The (Ge(Y) + Hf(Y)) complex in bixbyite yttrium(III) oxide (0 charge state, at the Y site coordinated by 6 O (2.28 Å) and the one coordinated by 6 O (2.25–2.33 Å)) was studied in DFT-r2SCAN (remark: such values missed their lab check, which had only other elements), where its defect-induced change in the 3d binding energy of one yttrium atom 2.9 Å from the center of the defect (initial-state model, relative to the perfect crystal) equals 0.28 eV, its defect-induced change in the 3d binding energy of one yttrium atom 3.4 Å from the center of the defect (initial-state model, relative to the perfect crystal) equals 0.00 eV, its defect-induced change in the 3d binding energy of one yttrium atom 4.4 Å from the center of the defect (initial-state model, relative to the perfect crystal) equals -0.23 eV, its defect-induced change in the 3d binding energy of one yttrium atom 4.5 Å from the center of the defect (initial-state model, relative to the perfect crystal) equals -0.03 eV, its defect-induced change in the 3d binding energy of one yttrium atom 4.6 Å from the center of the defect (initial-state model, relative to the perfect crystal) equals -0.23 eV and its defect-induced change in the 3d binding energy of one yttrium atom 5.2 Å from the center of the defect (initial-state model, relative to the perfect crystal) equals 0.05 eV.